Computed values

| formula | theory | base-10 logarithm of the hole concentration per cm³ | EA − EV [eV] | log10 of the solid solubility limit in atoms/cm³ | supersaturation of the dopant [eV] |
|---|---|---|---|---|---|
| 4H-SiC grown at T = 1900 °C with anion share 1 and doped with Al to 10^19.25 cm^-3 | VASP (PBEsol) | 18.49 | 0.160 | 20.43 | -0.931 |